Simulation summary

According to HSE06 ΔSCF on r2SCAN+rVV10 geometries, a C atom (bonded to 3 C and Ru) of intact adsorbed Ru(EtCp)2 on clean m-HfO2(001) (areal coverage of 0.95 per square nanometer) (remark: not checked against measurements; the surface is metastable, as it has a lower form; partly dissociated, with a bond stretched by over 18%; a bond of the surface opens) has a core-level C 1s binding-energy shift (relative to C bonded to 3 C and Ru in gaseous Ru(EtCp)2) of 0.70 eV.

At the PBEsol on r2SCAN geometries level, one extra Ca atom in phosphosilicate glass whose P:Si atomic ratio is 1:8 (charge state +2, E_F at midgap, averaged over the lowest-energy site of each cell) (remark: not checked against measurements; the glass is a bond-switching model) shows a solution energy (against bulk Ca) of -2.28 eV and a solution energy (against a free Ca atom) of -4.39 eV.

According to PBE0-D3(BJ) on r2SCAN+rVV10 geometries, the reaction Ge-Se + H2 → Ge-H + H-Se of one molecule with one Ge-Se bond in GeSe with an amorphous structure (attack at the Ge of one GeSe3 unit, 2.52 Å bond taken as typical, leaving Se shared by 2 Ge with a bridging angle of 109°) (remark: not checked against measurements; a learned potential made the glass; includes a lasting rearrangement of the glass) has an energy of the molecule beside the bond before it reacts (relative to the free gas and the empty glass) of 0.14 eV.

According to LAK on r2SCAN geometries, SiC (polytype 3C, space group F-43m, dopant Ti, C-site dopant occupancy 3.12%, concentration 1.5×10²¹ cm⁻³) (without spin-orbit coupling, r2SCAN cell size and shape kept as before doping, periodically spaced neutral dopants, local point group 3m) (remark: not checked against measurements) has a number of free carriers per dopant in the host's bands of 0.00.

According to LAK on r2SCAN geometries, an O atom (bonded to 3 In and 1 Zn; 2.67 Å from the defect) at an O vacancy (charge 0; the missing O was bonded to 3 In and 1 Zn; nearest metals In at 1.8 Å, In at 2.1 Å, Zn at 2.4 Å, In at 2.4 Å and Ga at 2.9 Å) in amorphous InGaZnO_x (In/Ga/Zn molar ratio 3/1/1) (remark: such values missed their lab check; a learned potential made the glass) has a quadrupole coupling C_Q of ¹⁷O of 1.56 MHz.

At the rev-vdW-DF2 level, the reaction Al(C2H5)2(hfac)* → Al(C2H5)(hfac)* + C2H5* on Al/Cu-terminated η2-CuAl(001) (axes b < c < a) (hfac: hexafluoroacetylacetonate) (remark: this method missed its lab check) shows an activation barrier from the adsorbed reactant of 0.53 eV and an energy of the transition state relative to the gas-phase reactant of -2.34 eV.

According to HSE06, vanadium (V, which isn't a vacancy) on Ti's site in rhombohedral BaTiO3 (R3m) (remark: less sure for a partly filled d or f shell; a charge may not be stable; the host's gap is unsure; this method missed its lab check) has a transition level above valence band (-1/-2) of 3.30 eV and a transition level below conduction band (-1/-2) of 0.85 eV.

According to rev-vdW-DF2, atomic Si on the ferromagnetic Ni(111) surface (2.1 Si atoms/nm², most stable site) (remark: this method missed its lab check on pure metals) has an adsorption energy (Si taken from solid Si, negative if exothermic) of -0.61 eV.

According to DD-r2SCAN, a complex of interstitial hydrogen and a tin-on-gallium substitution in α-GaN (N↑ − N↓ equivalent to 1 μB at q = +1 and 0 μB at q = 0, higher-lying local minimum at q = 0) (remark: one charge is never the lowest (negative U); such barriers missed their lab check, and real ones can be far lower) has a classical capture barrier from the configuration-coordinate curves (electron capture at charge +1) of 0.07 eV, a Marcus capture barrier (electron capture at charge +1) of 0.07 eV, a classical capture barrier from the configuration-coordinate curves (hole capture at charge 0) of 1.01 eV and a Marcus capture barrier (hole capture at charge 0) of 0.71 eV.

According to PBEsol on HSE06 geometries, a complex of a titanium-on-magnesium substitution and a sodium-on-magnesium substitution in MgO (No. 225) (charge -1, spin 1, about C2v symmetry, nucleus: Ti with 6 O at 2.13 to 2.20 Å, part of the defect and with the most spin) has a net spin on the atom (in its Voronoi cell) of 1.586 electrons.

At the transition-state theory on rev-vdW-DF2//r2SCAN+rVV10 level, the reaction O-H* + Pt(acac)2 → O-Pt(acac)* + Hacac (first ligand exchange) on α-Al2O3(0001) hydroxylated to 15.3 bridging OH/nm² (1.37 nm² surface cell) (remark: r2SCAN+rVV10 missed its lab check on barriers) shows a log10 of the rate constant of crossing the barrier in s⁻¹ (from the adsorbed state, 100 °C) of -13.7, a log10 of the rate constant of crossing the barrier in s⁻¹ (from the adsorbed state, 200 °C) of -8.0, a log10 of the rate constant of crossing the barrier in s⁻¹ (from the adsorbed state, 300 °C) of -4.3 and a log10 of the rate constant of crossing the barrier in s⁻¹ (from the adsorbed state, 400 °C) of -1.7.

At the r2SCAN+rVV10 level, Ca-doped wurtzite ZnO with Ca on 8.33% of cation sites ((0001) layer, +3% biaxial strain, one quasi-random Zn44Ca4O48 structure, lowest polarization-inversion path found with no constraint on the path, 48 formula units) (remark: not checked against measurements) shows a switching barrier of 40.9 meV per formula unit.

According to HSE06 (relaxed in HSE06), F on O's site in amorphous In-Ga-Zn oxide (In:Ga:Zn = 10:1:1) (Fermi level at the conduction band minimum, against ½F2 and ½O2) (remark: a learned potential made the glass; not checked against measurements; some sites trap no further electrons) has a standard deviation over sites of the formation energy (charge +1) of 0.28 eV.

According to RPBE//r2SCAN+rVV10, a neutral B atom on Ga's site in clean GaAs(001)-c(4×4)β (1.28 nm² cell) (remark: r2SCAN+rVV10 missed its lab check) has a segregation energy from the ninth atomic layer to the third atomic layer (negative if favourable) of -0.72 eV, a segregation energy from the ninth atomic layer to the fifth atomic layer (negative if favourable) of -0.08 eV and a segregation energy from the ninth atomic layer to the seventh atomic layer (negative if favourable) of -0.06 eV.

At the r2SCAN level, Br-doped CdTe (F-43m, 9.0×10²⁰ cm⁻³, 6.25% of Te sites substituted) (ordered doping with neutral centers, lattice parameters constrained to undoped r2SCAN+rVV10 values, excluding spin-orbit coupling) (remark: the same calculation in HSE06 missed its lab check; the sampled k-points may miss some valleys) shows an optical effective mass of the electrons of 0.376 m_e and a unscreened plasma energy of 1.82 eV.

At the transition-state theory on r2SCAN+rVV10 with PBEsol's prefactor level, a single Mg adatom at an A step (with a square microfacet) of Ru(0001) (remark: this method missed its lab check on barriers; the program warned about an electronic state; the slab's magnetism may be an artefact; only a scale, as the barrier is under 3 kT) shows a rate per path of hopping on the terrace (25 °C) of 1.8e+11 s⁻¹, a rate per path of hopping on the terrace (100 °C) of 3.1e+11 s⁻¹, a rate per path of hopping on the terrace (250 °C) of 5.5e+11 s⁻¹ and a rate per path of hopping on the terrace (400 °C) of 7.7e+11 s⁻¹.